Calculated properties

r2SCAN+rVV10 run on Sr2SeBr2 (R-3m) finished: volume = 33.9 A^3/atom